Simulation summary

An In atom (bonded to 6 O at 2.11 to 2.28 Å) in non-crystalline In-Zn oxide of metal composition In:Zn = 1:1 (pristine, quenched model 3) was studied in r2SCAN with semicore states (remark: such values missed their lab check, which had only other elements; a learned potential made the glass), where its nuclear quadrupole interaction constant C_Q(¹¹⁵In) equals 164 MHz.